Calculated properties

ωB97M-V/SMD//B3LYP-D4 gives aqueous-phase scission of the silicon–germanium bond in SiH₂(GeH₃)-GeH₃ (a molecular model for SiGe) by the F⁻ ion (extra explicit waters: 2, etchant: 1 M, mechanism: associative) (remark: this method missed its lab check; no saddle was found, so a constrained structure stands in for it; a structure keeps a stray imaginary mode) a Gibbs energy ΔG of transition state 3 (silicon–oxygen bond formation) at 25 °C with respect to the reactants at infinite separation of 52.7 kJ mol⁻¹.

harmonic transition-state theory on optB88-vdW//rev-vdW-DF2 gives the reaction WO(C6H6)* → WO* + C6H6* on W(110) (remark: the same calculation in rev-vdW-DF2 missed its lab check on barriers) a log10(k_rev/s⁻¹) at 300 °C, per site at unit coverages of 10.4.

binary-encounter-Bethe (BEB) theory on G0W0 levels//ωB97X-D3(BJ) gives gaseous Sn(dmamp)2 (name: bis(1-dimethylamino-2-methyl-2-propoxo)tin) (remark: not checked against measurements) a position of the maximum in the electron ionisation cross-section of 73 eV.

PBEsol on HSE06 geometries predicts that the Y-H pair (Y_Zr–Hᵢ) in zircon-type ZrSiO₄ (charge -1, spin 1/2, about C1 symmetry, nucleus: Zr with 8 O at 2.16 to 2.35 Å and 1 H at 2.55 Å, with the most spin) (remark: not checked against measurements; this charge is never the stable one) has an e²qQ/h (⁹¹Zr) of -36.2 MHz.

HSE06 on r2SCAN+rVV10 geometries gives w-ZnS:Cd with Cd at 8.33% of cation sites (stress-free, one Zn₄₄Cd₄S₄₈ SQS, most favourable unconstrained ferroelectric reversal path identified in a cell of 48 f.u.) a computed band gap (at the transition state) of 3.33 eV.

DFT (PBEsol) gives polar orthorhombic (Pca21) HfO2 with Mg on 3.12% of the cation sites and Nb on 6.25% of the cation sites (stress-free, one quasi-random Hf29Nb2MgO64 cell, uniform polarization reversal with the polar and spacer layers swapping roles) (remark: not checked against measurements) an end-point energy difference of the switching path (final minus initial) at fixed dopant arrangement of -1.7 meV per formula unit and a half of the polarisation reversal 2P_s along the c-axis of 54.4 μC/cm2.

rev-vdW-DF2 gives Ir(CH2CHCHCH2)Cp adsorbed on Ir(111) precovered with 7.4 O per nm² (1.61 nm² of surface per periodic cell) a Bader charge on the adsorbate (net) of 0.55 e, an adsorption-induced work function shift Δφ of -1.83 eV and a wavenumber of the stiffest harmonic adsorbate mode of 3163 cm⁻¹.

r2SCAN molecular dynamics predicts that the recoil ejection of Ga from the surface of GaN(0001) at an F coverage of 3/4 relative to the outermost Ga atoms (Ga launched straight out along the surface normal, E_recoil = 15.05 eV, 3×Ga-N + 2×Ga-F bonds, 1.78 Å under the highest atom, A = 1.05 nm², T = 0 K, one run) has a ΔPE at 8.36 fs of 1.22 eV, a ΔPE at 17.52 fs of 3.76 eV, a ΔPE at 26.14 fs of 5.29 eV, a ΔPE at 37.35 fs of 6.03 eV, a ΔPE at 49.13 fs of 6.44 eV and a ΔPE at 59.23 fs of 7.49 eV.